CuLi2Sn2(001) [I4_1/amd, tetragonal], 9.6 Å slab / r²SCAN / specific surface energy 0.98 J/m²
Ag5Au6Sn, (010)-oriented slab, ~9 Å slab cut parallel to the {11-20} planes of the hexagonal parent structure / r²SCAN / N(E) within ~0.2 eV of EF 0.307 states/eV per atom
Pt4Pd3Al [C2/m] / MS0 / N(E) within ~0.4 eV of EF 0.886 states/eV per atom
Ti3NiAg2Al15 [Cm] / MACE-MPA-0 (machine-learned potential) / bulk modulus 92 GPa
CaFeNiSi2 [I-4m2, tetragonal] / PET-OMat-S (machine-learned potential) / Hill-averaged shear modulus GH 73.99 GPa / Hill-averaged Young's modulus 181.0 GPa / single-crystal elastic constant C11 203.7 GPa / single-crystal elastic constant C12 55.19 GPa / single-crystal elastic constant C13 71.88 GPa / single-crystal elastic constant C33 175.7 GPa
MgS3Zn2 [P6_3mc, hexagonal], neutral Mg self-interstitial, 36-atom cell, chemical potentials of the pure elements / r²SCAN / energy of formation 2.20 eV
C2HfTa [R-3m, rhombohedral], Zr substituting for Hf, 1 out of 7 / r²SCAN / substitution energy E_sub 0.21 eV
C14 Ir2Mg(10-10), 8.9 Å slab / MACE-MPA-0 (machine-learned potential) / specific surface energy 1.70 J/m²
PbMn2Br6 [C2/m] / SevenNet-0+D3(BJ) (machine-learned potential) / formation enthalpy -1.07 eV atom⁻¹
lead dioxide (PbO2) [C2/m, monoclinic], (100) face, 7.8 Å slab / r2SCAN+rVV10 / CBM depth below vacuum 7.08 eV
chalcopyrite AgInS2 [I-42d], Cd substituting for In, 1 in 8 / PBEsol / substitution energy E_sub 0.86 eV
CoCrRh2 [I4/mmm, tetragonal] / HSE06 / magnetization M 1.41 μB per atom
AlLaNiPt [R3m, rhombohedral], neutral Ni self-interstitial, periodic cell with 32 atoms / vdW-DF2 / N(E) within ~0.4 eV of EF 0.594 states/eV per atom
CeSbTe, (001)-oriented slab, thickness ≈ 9 Å, S substituted for the outermost Te / optPBE-vdW / N(E) within ~0.2 eV of EF 2.185 states/eV per atom / near-EF spin polarization 90.40 % / maximum site-projected spin moment 0.901 Bohr magnetons
Mg4AgCu [I422] / r2SCAN+rVV10 / N(E) within ~0.2 eV of EF 0.310 states/eV per atom
Pt4Sr3Zn4 [I-42m, tetragonal], neutral Sr monovacancy, periodic cell with 33 atoms / r²SCAN / N(E) within ~0.4 eV of EF 0.341 states/eV per atom
AuIrSr4(101) [P4/mmm, tetragonal], 4.2 Å slab / PBEsol / specific surface energy 0.47 J/m²
S2Se2SnZr [P-1, triclinic], Al substituting for Sn, 1 out of 4 / r2SCAN+D3(BJ) / unit-cell edge length a 3.676 angstrom / lattice constant b 6.483 angstrom / lattice constant c 12.67 angstrom / mean distance between the dopant and its 6 nearest neighbours 2.531 angstrom / relative change in volume per atom -2.457 %
ordered Pt3Ge1.5Si0.5(010) [Amm2, orthorhombic], 5.2 Å slab / HSE03 / work function φ 5.13 eV
TaNbSn4 [I422] / HSE06 / mean atomic volume 22.1 Å^3/atom
CaY2Au2CuIn3 [Cm] / r2SCAN+SOC / N(E) within ~0.4 eV of EF 0.431 states/eV per atom
yttrium fluoroselenide (YSeF) [P4/nmm, tetragonal], neutral Se monovacancy, 24-atom cell, chemical potentials of the pure elements / SevenNet-l3i5 (machine-learned potential) / energy of formation 3.70 eV
Nb2V3Al [R-3m], Mo substituting for V, 1 in 12 / PBEsol / N(E) within ~0.4 eV of EF 1.011 states/eV per atom
rutile tin dioxide, As substituting for O, 1 out of 16 / HSE06 / calculated maximum gap around the Fermi energy 0.986 eV / calculated energy separation between the highest filled and lowest empty states 0.986 eV / M_tot per cell 1 Bohr magnetons / maximum site-projected spin moment 0.459 Bohr magnetons; vs experiment: undoped SnO2 (rutile, P42/mnm): band gap = 3.5 eV
SrCrNiP2 [I-4m2], neutral Cr vacancy, 25-atom cell / PBEsol / average displacement of first-nearest-neighbor atoms away from the defect site -0.070 angstrom / maximum host-atom displacement 0.103 angstrom
AgNTi2Zr [P4/mmm, tetragonal], Hf substituting for Zr, Hf doping level: 12.5% / HSE06 / N(E) within ~0.4 eV of EF 0.512 states/eV per atom
Y5Sb3 [P63/mcm], neutral Y vacancy (15-fold site), 32-atom cell / r²SCAN / average displacement of first-nearest-neighbor atoms away from the defect site -0.013 angstrom / maximum host-atom displacement 0.124 angstrom
Ti4MoC4 [I4/m] / AM05 / N(E) within ~0.4 eV of EF 0.458 states/eV per atom
Ca5Ir3O12 [P-62m, hexagonal], Ga substituting for Ca (6-fold site), 1 out of 10 / r²SCAN / N(E) within ~0.4 eV of EF 0.500 states/eV per atom
Ti3C2O [C2/m], (010) surface, 13.6 Å film / r²SCAN / work function φ 3.04 eV
Ag3ZnIn8 [Pm-3m], (111) surface, 7.5 Å film / r²SCAN / calculated Eg 0.00 eV
Br3ClLi8O2 [Amm2, orthorhombic] / PBEsol+D3 / mean atomic volume 14.0 Å^3/atom